the study of doping limits (r²SCAN+rVV10, against HSE06's band edges) gives orthorhombic ScGaTe3 (scandium gallium telluride) [Cmc2_1, No. 36] an n-type doping limit below the conduction band minimum of -0.10 eV and a Fermi-level limit for hole doping, measured upward from the top of the valence band of -0.38 eV. the study of doping limits (r²SCAN+rVV10, against HSE06's band edges) gives rhombohedral BiSbTeSe2 [R3m, No. 160] an n-type doping limit below the conduction band minimum of 0.09 eV and a Fermi-level limit for hole doping, measured upward from the top of the valence band of -0.25 eV. the study of doping limits (r²SCAN+rVV10, against HSE06's band edges) predicts that cubic Er2HgS4 (erbium mercury sulfide) [Fd-3m, No. 227] has an n-type doping limit below the conduction band minimum of -0.81 eV and a Fermi-level limit for hole doping, measured upward from the top of the valence band of 0.48 eV. the study of doping limits (r²SCAN+rVV10, against HSE06's band edges) gives orthorhombic Sr3In2P4 (strontium indium phosphide) [Pnnm, No. 58] an n-type doping limit below the conduction band minimum of -0.50 eV and a Fermi-level limit for hole doping, measured upward from the top of the valence band of -0.22 eV. the study of doping limits (r²SCAN+rVV10, against HSE06's band edges) predicts that orthorhombic Ge4Se9 [Pca2_1, No. 29] has an n-type doping limit below the conduction band minimum of 0.159 eV and a Fermi-level limit for hole doping, measured upward from the top of the valence band of 0.09 eV. the study of doping limits (r²SCAN+rVV10, against HSE06's band edges) gives monoclinic Cu2HgSnTe2Se2 [C2, No. 5] an n-type doping limit below the conduction band minimum of -0.018 eV and a Fermi-level limit for hole doping, measured upward from the top of the valence band of -0.05 eV. the study of doping limits (r²SCAN, against HSE06's band edges) predicts that rhombohedral lanthanum tungsten nitride has an n-type doping limit below the conduction band minimum of -0.439 eV. the study of doping limits (r²SCAN+rVV10, against HSE06's band edges) gives Sc2S5O13 [P-1] an n-type doping limit below the conduction band minimum of 1.81 eV and a Fermi-level limit for hole doping, measured upward from the top of the valence band of 2.08 eV. the study of doping limits (r²SCAN+rVV10, against HSE06's band edges) gives triclinic Ge8Se7S [P-1, No. 2] an n-type doping limit below the conduction band minimum of 0.54 eV and a Fermi-level limit for hole doping, measured upward from the top of the valence band of -0.29 eV. the study of doping limits (r²SCAN, against HSE06's band edges) gives tetragonal BeZnSi2P4 [I-4, No. 82] an n-type doping limit below the conduction band minimum of -0.11 eV and a Fermi-level limit for hole doping, measured upward from the top of the valence band of 0.10 eV. the study of doping limits (r²SCAN+rVV10, against HSE06's band edges) predicts that rhombohedral CdInPS [R3m, No. 160] has an n-type doping limit below the conduction band minimum of -0.37 eV and a Fermi-level limit for hole doping, measured upward from the top of the valence band of 0.44 eV. the study of doping limits (r²SCAN, against HSE06's band edges) predicts that monoclinic Na2SnO3 (sodium metastannate) [C2/m, No. 12] has an n-type doping limit below the conduction band minimum of -0.50 eV. the study of doping limits (r²SCAN, against HSE06's band edges) predicts that wurtzite magnesium telluride [P6_3mc, No. 186] has an n-type doping limit below the conduction band minimum of -0.05 eV, a Fermi-level limit for hole doping, measured upward from the top of the valence band of 0.14 eV and a larger of the n-type and p-type doping limits of 0.14 eV. the study of doping limits (r²SCAN+rVV10, against HSE06's band edges) gives MgInAlTe4 [I-4] an n-type doping limit below the conduction band minimum of 0.48 eV, a Fermi-level limit for hole doping, measured upward from the top of the valence band of 0.80 eV and a larger of the n-type and p-type doping limits of 0.80 eV. the study of doping limits (r²SCAN, against HSE06's band edges) gives monoclinic Sr2ZnO3 (strontium zinc oxide) [C2/c, No. 15] an n-type doping limit below the conduction band minimum of 0.63 eV and a Fermi-level limit for hole doping, measured upward from the top of the valence band of 0.39 eV. the study of doping limits (r²SCAN, against HSE06's band edges) gives CdZn4Se4S [Imm2] an n-type doping limit below the conduction band minimum of -0.26 eV and a Fermi-level limit for hole doping, measured upward from the top of the valence band of -0.32 eV. the study of doping limits (r²SCAN+rVV10, against HSE06's band edges) gives InAsTe3 [P21/m] an n-type doping limit below the conduction band minimum of -0.57 eV and a Fermi-level limit for hole doping, measured upward from the top of the valence band of 0.21 eV. the study of doping limits (r²SCAN, against HSE06's band edges) predicts that BiCuPtS3 [P212121] has an n-type doping limit below the conduction band minimum of -0.13 eV and a Fermi-level limit for hole doping, measured upward from the top of the valence band of -0.39 eV. the study of doping limits (r²SCAN, against HSE06's band edges) gives tetragonal Ag2AlBO4 [I-4, No. 82] an n-type doping limit below the conduction band minimum of 0.77 eV and a Fermi-level limit for hole doping, measured upward from the top of the valence band of -0.13 eV. the study of doping limits (r²SCAN, against HSE06's band edges) gives pyrochlore samarium stannate an n-type doping limit below the conduction band minimum of 0.14 eV and a Fermi-level limit for hole doping, measured upward from the top of the valence band of 1.00 eV. the study of doping limits (r²SCAN+rVV10, against HSE06's band edges) gives monoclinic Ag2HgGeTe2S2 [C2, No. 5] an n-type doping limit below the conduction band minimum of 0.12 eV. the study of doping limits (r²SCAN, against HSE06's band edges) gives hexagonal La3CuSiSe7 [P6_3, No. 173] an n-type doping limit below the conduction band minimum of 0.47 eV, a Fermi-level limit for hole doping, measured upward from the top of the valence band of -0.11 eV and a larger of the n-type and p-type doping limits of 0.47 eV. the study of doping limits (r²SCAN+rVV10, against HSE06's band edges) gives CuCd2AlSe4 [I-4] an n-type doping limit below the conduction band minimum of 0.43 eV, a Fermi-level limit for hole doping, measured upward from the top of the valence band of 0.34 eV and a larger of the n-type and p-type doping limits of 0.43 eV. the study of doping limits (r²SCAN, against HSE06's band edges) predicts that Cs2TiS3 [Cmcm] has an n-type doping limit below the conduction band minimum of -0.41 eV. the study of doping limits (r²SCAN, against HSE06's band edges) gives tetragonal Zn3BeO4 (zinc beryllium oxide) [I-42m, No. 121] an n-type doping limit below the conduction band minimum of -1.01 eV, a Fermi-level limit for hole doping, measured upward from the top of the valence band of 0.48 eV and a lower of the n-type and p-type doping limits of -1.01 eV. the study of doping limits (r²SCAN, against HSE06's band edges) predicts that cubic Zn3BeTe4 (zinc beryllium telluride) [P-43m, No. 215] has an n-type doping limit below the conduction band minimum of 0.98 eV, a Fermi-level limit for hole doping, measured upward from the top of the valence band of -0.64 eV and a larger of the n-type and p-type doping limits of 0.98 eV. the study of doping limits (r²SCAN, against HSE06's band edges) gives orthorhombic Cu8GeS6 [Pmn2_1, No. 31] an n-type doping limit below the conduction band minimum of 0.99 eV, a Fermi-level limit for hole doping, measured upward from the top of the valence band of 0.12 eV and a lower of the n-type and p-type doping limits of 0.12 eV. the study of doping limits (r²SCAN, against HSE06's band edges) predicts that tetragonal CaB2C2 [I4/mcm, No. 140] has an n-type doping limit below the conduction band minimum of -1.89 eV and a Fermi-level limit for hole doping, measured upward from the top of the valence band of -0.24 eV. the study of doping limits (r²SCAN, against HSE06's band edges) gives tetragonal Ba3Lu2O6 (barium lutetium oxide) [I4/mmm, No. 139] an n-type doping limit below the conduction band minimum of 0.18 eV and a Fermi-level limit for hole doping, measured upward from the top of the valence band of 0.41 eV. the study of doping limits (r²SCAN, against HSE06's band edges) gives monoclinic Na2Ti6O13 (disodium hexatitanate) [C2/m, No. 12] an n-type doping limit below the conduction band minimum of 0.27 eV and a Fermi-level limit for hole doping, measured upward from the top of the valence band of 2.12 eV. the study of doping limits (r²SCAN+rVV10, against HSE06's band edges) predicts that monoclinic CaY2Te4 (calcium yttrium telluride) [P2/m, No. 10] has an n-type doping limit below the conduction band minimum of -0.46 eV, a Fermi-level limit for hole doping, measured upward from the top of the valence band of 0.38 eV and a larger of the n-type and p-type doping limits of 0.38 eV. the study of doping limits (r²SCAN+rVV10, against HSE06's band edges) predicts that GeSiS4 [I-4] has an n-type doping limit below the conduction band minimum of 0.32 eV, a Fermi-level limit for hole doping, measured upward from the top of the valence band of 0.13 eV and a larger of the n-type and p-type doping limits of 0.32 eV.